formula	space group	system	method	remark	result
ZnSnSb2	I-42d	self-trapped hole	r2SCAN+rVV10	no self-trapped carrier was found	polaron stabilization energy 0.00 eV
ZnGa$_2$GeN$_4$	I$\bar{4}$2m, no. 121	self-trapped hole polaron	r²SCAN	no self-trapped carrier was found	polaron stabilization energy 0.00 eV
Mg$_2$CdSe$_3$	Cc, no. 9	electron trapped by its own lattice distortion	r2SCAN+rVV10	no self-trapped carrier was found	polaron stabilization energy 0.00 eV
Zn2Si2SbAs3	C2	self-trapped hole	r²SCAN	no self-trapped carrier was found	polaron stabilization energy 0.00 eV
(H3O)LiSO4	Pna21	self-trapped hole	r²SCAN	-	polaron stabilization energy 1.46 eV; trap level above the valence band edge 3.36 eV; lattice distortion energy 1.90 eV
AgNb(PO$_4$)$_2$	C2/m, no. 12	electron trapped by its own lattice distortion	r²SCAN	-	polaron stabilization energy 0.43 eV; depth of the level below the bottom of the conduction band 1.26 eV; lattice distortion energy 0.83 eV; barrier height for site-to-site hopping 0.22 eV
wurtzite-kesterite Ag$_2$ZnSiS$_4$	-	self-trapped hole polaron	r²SCAN	no self-trapped carrier was found	polaron stabilization energy 0.00 eV
MgAl$_2$SiN$_4$	I$\bar{4}$2m, no. 121	self-trapped hole polaron	r²SCAN	-	polaron stabilization energy 0.37 eV; trap level above the valence band edge 1.10 eV; lattice distortion energy 0.73 eV
Mg$_5$ZnO$_6$	C2/m, no. 12	self-trapped hole polaron	r²SCAN	-	polaron stabilization energy 0.55 eV; trap level above the valence band edge 1.57 eV; lattice distortion energy 1.02 eV; barrier height for site-to-site hopping 0.28 eV
CdBeSe$_2$	Pna2$_1$, no. 33	electron trapped by its own lattice distortion	r²SCAN	no self-trapped carrier was found	polaron stabilization energy 0.00 eV
AgZn$_2$AlSe$_4$	I$\bar{4}$2m, no. 121	electron trapped by its own lattice distortion	r²SCAN	no self-trapped carrier was found	polaron stabilization energy 0.00 eV
As$_2$TeSe$_2$	C2/m, no. 12	electron trapped by its own lattice distortion	r2SCAN+rVV10	The perfect crystal gains by a distortion that a defect or a carrier set off in another calculation, so it is probably unstable at 0 K, and these numbers are for the undistorted form; no self-trapped carrier was found	polaron stabilization energy 0.00 eV
Mg$_2$Si$_2$AsP$_3$	C2, no. 5	electron trapped by its own lattice distortion	r²SCAN	no self-trapped carrier was found	polaron stabilization energy 0.00 eV
GaAl$_3$N$_4$	Pm, no. 6	electron trapped by its own lattice distortion	r²SCAN	no self-trapped carrier was found	polaron stabilization energy 0.00 eV
MgZnSeS	P3m1, no. 156	self-trapped hole polaron	r²SCAN	no self-trapped carrier was found	polaron stabilization energy 0.00 eV
Y$_3$Au$_3$Sb$_4$	I$\bar{4}$3d, no. 220	electron trapped by its own lattice distortion	r²SCAN	no self-trapped carrier was found	polaron stabilization energy 0.00 eV